Calculations on TiMo2TaO8 (No. 187) with rev-vdW-DF2 yield a formation energy from the elements of -2.30 eV per atom. Calculations on TaNb2Si2 (P4/mbm) (+1.6% biaxial strain in the (110) plane) with r2SCAN meta-GGA yield a calculated band gap E_g of 0.00 eV.